(110)-oriented B1 ScSe surface, 21.0 Å film
functional: PET-MAD-S 1.6 (machine-learned potential)
surface formation energy: 0.94 J m-2

(010)-oriented Pb$_{2}$CdSeTe$_{2}$ surface (Imm2), 6.2 Å film
functional: DFT-r2SCAN
surface formation energy: 0.13 J m-2

(10$\bar{1}$1)-oriented W$_{7}$Co$_{6}$ surface (R$\bar{3}$m), 4.1 Å film
functional: DFT-HSE06
remark: doubtful: it includes the strain energy of another functional's geometry
surface formation energy: 3.71 J m-2

(010)-oriented KGeF$_{2}$Cl surface (P2$_{1}$/m), 5.9 Å film
functional: DFT-PBEsol
surface formation energy: 0.13 J m-2